At the G0W0@ωB97X-D3(BJ)//ωB97X-D3(BJ) level, gaseous GaMe3(NHMe2) (name: (dimethylamine)trimethylgallium) (remark: not checked against measurements) shows an ionization energy of occupied level 14, counted from the highest, degenerate levels grouped of 24.0 eV, an ionization energy of occupied level 15, counted from the highest, degenerate levels grouped of 24.1 eV and an ionization energy of occupied level 16, counted from the highest, degenerate levels grouped of 29.5 eV.